Calculations on cleavage through a sheet of Nb on Co sites in the (0001) plane of Co (space group P63/mmc) (4.78 Nb per nm² or 1 per 4 primitive cells of the plane, neutral cell, cut between atomic planes 1.98 Å apart) with r²SCAN+rVV10 on rescaled PBEsol geometries (remark: not checked against measurements) yield a change in the rigid work of separation per Nb atom (from the pure crystal's) of -0.09 eV, a peak traction (in rigid separation, estimated at PBEsol's peak opening) of 34.3 GPa and a relative change in the peak traction (from the pure crystal's, estimated at PBEsol's peak opening) of -6.8 %.
Calculations on brittle cleavage along a (111) sheet of Nb solutes occupying Cu lattice sites in Cu (space group Fm-3m) (4.52 Nb atoms/nm² (1 per 4 primitive surface cells), charge-neutral supercell, cleaved between atomic layers 2.06 Å apart) with r²SCAN (remark: not checked against measurements) yield a change in the rigid work of separation per Nb atom (from the pure crystal's) of -0.04 eV, a peak traction (in rigid separation) of 22.0 GPa and a relative change in the peak traction (from the pure crystal's) of -1.1 %.